With DFT-HSE06, we obtain for the (100) Al₂Ba₃Sn₂ surface (space group #71) (9.1 Å film) a calculated band gap of 0.00 eV.
Calculations on F₄InK₃ (space group #160) with PET-MAD-S 1.6+D3(BJ) (machine-learned potential) yield a volume of 19.3 Å³ per atom.
With DFT-HSE06, we obtain for the (010) RuScTa₂ surface (space group #71) (6.7 Å film) a calculated band gap of 0.00 eV.
With DFT-PBEsol, we obtain for a (100)-oriented slab of ordered Hf₀.₅Ti₀.₅VO₄ (about 10 Å thick (on the ordered crystal's own axes), with S for the outermost O) a density of states within about 0.2 eV of the Fermi level of 0.397 states/eV per atom, a spin polarisation near the Fermi level of 88.91 % and a largest spin moment on one atom of 1.080 μB.
With r²SCAN+rVV10, we obtain for S substituting for Br in KHBr2 (space group I4/mcm) (1 in 16) a net spin moment of the cell of 1 μB and a largest spin moment on one atom of 0.169 μB.
With SevenNet-0 (machine-learned potential), we obtain for Al₄Mo (space group #87) (remark: doubtful: it relaxed to a cell whose proportions differ from the given one's by over 8%) an elastic constant C44 of 10.42 GPa, a Poisson's ratio (Hill average) of 0.441, a longitudinal speed of sound in a polycrystal of 5.497 km/s, a transverse speed of sound in a polycrystal of 1.790 km/s and an elastic Debye temperature of 244.1 K.
With DFT-r2SCAN, we obtain for Co₃Pd₉V₈ (space group #8) (remark: doubtful: it includes the strain energy of another functional's geometry) a formation energy of -0.13 eV per atom.
With DFT-HSE06, we obtain for In₃La₅ (space group #140) a density of states within about 0.4 eV of the Fermi level of 0.787 states/eV per atom.
Calculations on Al₃Cu₄W (space group #123) with EAM (force field) (remark: doubtful: it relaxed to a cell whose proportions differ from the given one's by over 8%) yield a lowest optical phonon at the zone centre (negative if imaginary) of 59.84 cm⁻¹.
Calculations on Mo substituting for Mn in WMn4Al (space group F-43m) (1 in 16) with DFT-r2SCAN yield a density of states within about 0.4 eV of the Fermi level of 0.713 states/eV per atom, a spin polarisation near the Fermi level of 41.23 % and a largest spin moment on one atom of 1.743 μB.
With DD-r²SCANH+SOC, we obtain for Ge substituting for Si in Ga2SiTe (space group I-42d) (1 in 8) a calculated widest gap near the Fermi level of 1.246 eV and a calculated gap between filled and empty levels of 1.246 eV.
With PET-OMAD-S (machine-learned potential), we obtain for AgPd₄Sn (space group #12) a bulk modulus of 161 GPa.
With HISS, we obtain for RbAu2AsS4 (space group I222) an electron effective mass of 0.56 electron masses.
With optPBE-vdW, we obtain for the (100) Ba₂FInO₃ surface (space group #129) (4.2 Å film) an electron affinity of 2.89 eV.
Calculations on Heusler GaMnRu₂ with SOGGA (remark: not the ground state) yield a calculated band gap of 0.00 eV.
With MACE-MPA-0 (machine-learned potential), we obtain for Co₃Pt (space group #69) a shear modulus (Hill average) of 113.7 GPa, a Young's modulus (Hill average) of 291.9 GPa, an elastic constant C11 of 329.2 GPa, an elastic constant C12 of 176.6 GPa, an elastic constant C13 of 168.0 GPa and an elastic constant C33 of 348.4 GPa.